First-principles data

Within ωB97M-V/SMD//B3LYP-D4, the aqueous cleavage of the Si-Si bond of Si(OSiH3)(SiH3)2-SiH3 (a cluster model of silicon under its native oxide) by F⁻ (3 further explicit waters, etchant at 1 mol/L, associative path) (remark: this method missed its lab check; no saddle was found, so a constrained structure stands in for it) is found to have a ΔE‡_elec (separated reactants → TS2, Si–Si bond rupture) of 5.9 kJ/mol.

HF-induced Ge–O bond rupture in the germanium model cluster GeH2(GeH3)–OH in aqueous media (3 further explicit waters, etchant at 1 mol/L, associative path) was studied in ωB97M-V/SMD//B3LYP-D4 (remark: this method missed its lab check; no saddle was found, so a constrained structure stands in for it), where its electronic energy of the germanium–oxygen bond cleavage transition state (TS2) referenced to the infinitely separated reactants equals -37.7 kJ/mol.

Within ωB97M-V/SMD//B3LYP-D4, the aqueous oxidation of the Si-Si bond of SiF-Si at a corner of a ten-atom cage cut from silicon and capped with H, as on a (111) face (a cluster model of silicon) by HO2⁻ (3 further explicit waters, etchant at 1 mol/L, multistep oxidation) (remark: this method missed its lab check; no saddle was found, so a constrained structure stands in for it) is found to have a ΔE‡_elec (separated reactants → TS2, Si–Si bond rupture) of -55.3 kJ/mol.

aqueous-phase scission of the silicon–germanium bond in Si(GeH3)(OH)2-GeH3 (a molecular model for SiGe) by HF (3 further explicit waters, etchant at 1 mol/L, associative path) was studied in ωB97M-V/SMD//B3LYP-D4 (remark: this method missed its lab check; the vibrations don't confirm a saddle), where its electronic energy of the silicon–germanium bond cleavage transition state (TS2) referenced to the infinitely separated reactants equals -2.0 kJ/mol.

Within ωB97M-V/SMD//B3LYP-D4, Ge–Si bond oxidation in Ge(GeH3)(SiH3)(OH)-SiH3 (SiGe cluster model) by aqueous H2O2 (3 further explicit waters, etchant at 1 mol/L, multistep oxidation) (remark: this method missed its lab check; no saddle was found, so a constrained structure stands in for it) is found to have an electronic energy of the germanium–silicon bond cleavage transition state (TS2) referenced to the infinitely separated reactants of 0.0 kJ/mol.

the oxidation of the Ge–Si bond in the SiGe cluster model Ge(SiH3)3-SiH3 by HO2⁻ in water (3 further explicit waters, etchant at 1 mol/L, multistep oxidation) was studied in ωB97M-V/SMD//B3LYP-D4 (remark: this method missed its lab check; no saddle was found, so a constrained structure stands in for it), where its electronic energy of the germanium–silicon bond cleavage transition state (TS2) referenced to the infinitely separated reactants equals -52.6 kJ/mol.

Ge–H bond scission by OH⁻(aq) in the SiGe model cluster GeH(SiH3)(OH)–H (3 further explicit waters, etchant at 1 mol/L, associative path) was studied in ωB97M-V/SMD//B3LYP-D4 (remark: this method missed its lab check; no saddle was found, so a constrained structure stands in for it), where its electronic energy of the germanium–hydrogen bond cleavage transition state (TS2) referenced to the infinitely separated reactants equals 38.8 kJ/mol.

Within ωB97M-V/SMD//B3LYP-D4, the aqueous MoO2(OH)-OMoO2OH + Cl⁻ reaction (Mo–O cleavage, MoO3 cluster model) (3 further explicit waters, etchant at 1 mol/L, a path on which the metal first binds the new group) (remark: this method missed its lab check; the vibrations don't confirm a saddle; includes the metal's uptake of water; the metal may hold too few waters; forms with a further bridge, which can be much lower, were left out) is found to have an electronic energy of the molybdenum–oxygen bond cleavage transition state (TS2) referenced to the infinitely separated reactants of -45.7 kJ/mol.

aqueous-phase Si–Cl cleavage through NH3 attack on a Si(SiH3)3–Cl cluster representing silicon after halogen etching (3 further explicit waters, etchant at 1 mol/L, associative path) was studied in ωB97M-V/SMD//B3LYP-D4 (remark: this method missed its lab check; no saddle was found, so a constrained structure stands in for it), where its electronic energy of the silicon–chlorine bond cleavage transition state (TS2) referenced to the infinitely separated reactants equals -19.7 kJ/mol.

the aqueous SiH(SiH3)2-GeH3 + F⁻ reaction (Si–Ge cleavage, SiGe cluster model) (3 further explicit waters, etchant at 1 mol/L, associative path) was studied in ωB97M-V/SMD//B3LYP-D4 (remark: this method missed its lab check; no saddle was found, so a constrained structure stands in for it), where its electronic energy of the silicon–germanium bond cleavage transition state (TS2) referenced to the infinitely separated reactants equals 41.3 kJ/mol.

Within ωB97M-V/SMD//B3LYP-D4, Ge-O bond cleavage in GeH3-OH by HCl in aqueous solution (3 further explicit waters, etchant at 1 mol/L, its parts already together, associative path) (remark: this method missed its lab check; no saddle was found, so a constrained structure stands in for it) is found to have an electronic energy of the germanium–oxygen bond cleavage transition state (TS2) referenced to the infinitely separated reactants of -36.8 kJ/mol.

Within ωB97M-V/SMD//B3LYP-D4, the aqueous oxidation of the Ge-Ge bond of Ge(GeH3)(OH)2-GeH3 (a cluster model of germanium) by peracetic acid with HF (3 further explicit waters, etchant at 1 mol/L, its parts already together, multistep oxidation) (remark: this method missed its lab check; probably too high, as this functional overestimates saddles with a long O-O bond) is found to have an electronic energy of the second transition state relative to the separated reactants (2 Ge-O bonds form, Ge-Ge breaks and O-O breaks) of 36.7 kJ/mol.